compound & space group & system & method & result \\
\hline
hexagonal InMo$_3$Se$_3$ & P6$_3$/m, No. 176 & - & r2SCAN & net magnetization 0.00 μB/atom \\
cubic Sc$_4$Rh$_7$Ge$_6$ & Im$\bar{3}$m, No. 229 & (100) face & r2SCAN & surface energy γ 1.95 J/m² \\
GdScO3 & P63cm & - & r2SCAN & elastic shear modulus 73 GPa; Young's modulus 189 GPa \\
cubic Hf$_2$CoPd & Fm$\bar{3}$m, No. 225 & - & r2SCAN & calculated density 12.66 g/cm^3; E$_{hull}$ (compound itself excluded from the hull) 106 meV atom⁻¹; cohesive energy of the solid 5.83 eV per atom; DOS at E$_F$ 0.72 per eV per atom \\